At the GGA-PBEsol level, Hf$_{3}$Rh$_{4}$Pt (P4/mmm, No. 123) shows a density of electronic states g(E) within roughly 0.4 eV on either side of the Fermi level of 0.427 states/eV per atom.
According to GGA-PBEsol, the (110) surface of Ti2NbCo (P4/mmm) (4.2 Å film) has an E$_{surf}$ of 2.1 J m-2.
According to PET-OMAD-S+D3(BJ) (machine-learned potential), Bi3SbSe2Te4 (Pm) has a heat of formation of -0.3 eV/atom.
According to r²SCAN, B substituting for N in Zr2ZnN (P63/mmc) (5.56% B) has a density of electronic states g(E) within roughly 0.4 eV on either side of the Fermi level of 0.482 states/eV per atom.